Simulation summary

Li2SbPO6 (R-3, No. 148) by GGA-PBE => harmonic mean of the directional hole effective masses 2.165 m_e
YSc2InN4 (I-4m2, No. 119), under biaxial strain of +0.75% in the (001) plane by GGA-PBEsol => calculated lowest direct band-gap energy E_dir 0.672 eV